Nb4TaC4N (C2/m) by isotropic Eliashberg theory in r²SCAN => superconducting transition temperature from isotropic Eliashberg theory 17.5 K
Be3Au4 (P4/mmm), spin-orbit: if heavy by Eliashberg theory (on r²SCAN's linear response, with PBEsol's spin-orbit correction) => superconducting transition temperature from isotropic Eliashberg theory 2.5 K, anisotropic Migdal–Eliashberg critical temperature T_c (r²SCAN, SOC-corrected where applicable) 2.6 K, λ 0.66, α²F-weighted log-average phonon energy from r2SCAN, including any correction for SOC 11.6 meV, linear specific heat coefficient γ_el (r2SCAN, incl. any SOC correction) 6.44 mJ/(mol K²), clean-limit London penetration depth (r2SCAN, with any spin-orbit correction) 33 nm
Nb6NiAl (Pm-3) by isotropic Eliashberg theory in PBEsol => superconducting transition temperature from isotropic Eliashberg theory 25.2 K
Cu3Si (P63/mmc) by isotropic Eliashberg theory in r²SCAN => superconducting transition temperature from isotropic Eliashberg theory 0.0 K
NbTi2CN2 (R3m) by isotropic Eliashberg theory in r²SCAN => superconducting transition temperature from isotropic Eliashberg theory 3.4 K
ordered Ga0.25Al0.75 (R-3m), spin-orbit: if heavy by isotropic Eliashberg theory in r²SCAN => superconducting transition temperature from isotropic Eliashberg theory 2.0 K
W2Nb2TiC5 (R-3m), spin-orbit: if heavy by Eliashberg theory (on r²SCAN's linear response, with PBEsol's spin-orbit correction) => superconducting transition temperature from isotropic Eliashberg theory 7.5 K, anisotropic Migdal–Eliashberg critical temperature T_c (r²SCAN, SOC-corrected where applicable) 9.2 K, λ 0.70, α²F-weighted log-average phonon energy from r2SCAN, including any correction for SOC 27.6 meV, linear specific heat coefficient γ_el (r2SCAN, incl. any SOC correction) 10.76 mJ/(mol K²), clean-limit London penetration depth (r2SCAN, with any spin-orbit correction) 85 nm
TiNb4MoSn2 (Pm) by isotropic Eliashberg theory in r²SCAN => superconducting transition temperature from isotropic Eliashberg theory 12.3 K
TmMgGa (P-62m) by isotropic Eliashberg theory in r²SCAN => superconducting transition temperature from isotropic Eliashberg theory 0.0 K
Zn5CuNb2 (P4/mmm) by isotropic Eliashberg theory in r²SCAN => superconducting transition temperature from isotropic Eliashberg theory 0.0 K
PbIn2Li (P4/mmm), spin-orbit: if heavy by Eliashberg theory (on r²SCAN's linear response, with PBEsol's spin-orbit correction) => superconducting transition temperature from isotropic Eliashberg theory 2.6 K, anisotropic Migdal–Eliashberg critical temperature T_c (r²SCAN, SOC-corrected where applicable) 2.7 K, λ 0.79, α²F-weighted log-average phonon energy from r2SCAN, including any correction for SOC 6.7 meV, linear specific heat coefficient γ_el (r2SCAN, incl. any SOC correction) 5.37 mJ/(mol K²), clean-limit London penetration depth (r2SCAN, with any spin-orbit correction) 36 nm
GaZnMg (P6_3mc) by isotropic Eliashberg theory in r²SCAN => superconducting transition temperature from isotropic Eliashberg theory 1.7 K